First-principles data

BaLiAs [P-6m2] by TASK -> calculated band gap 1.89 eV
Au3Sr2Sb [Imm2] by r²SCAN -> magnetic moment 0.00 μB/atom
Sr2RhHfO6 [P21/c], (11-2) surface by r²SCAN -> surface energy 1.47 J/m2
ZnGaON [Pmc21] by r²SCAN -> lattice thermal conductivity along a at 300 K by the Boltzmann equation in r2SCAN 43.23 W/(m K), lattice thermal conductivity along b at 300 K by the Boltzmann equation in r2SCAN 32.28 W/(m K), lattice thermal conductivity along c at 300 K by the Boltzmann equation in r2SCAN 39.21 W/(m K), free path beyond which half of the heat is carried at 300 K by the Boltzmann equation in r2SCAN 218.8 nm, mean lattice thermal conductivity with one isotope of each element at 300 K by the Boltzmann equation in r2SCAN 39.95 W/(m K), share of the heat-carrying phonons' scattering that is by four-phonon collisions at 300 K by the Boltzmann equation in r2SCAN 7.0 %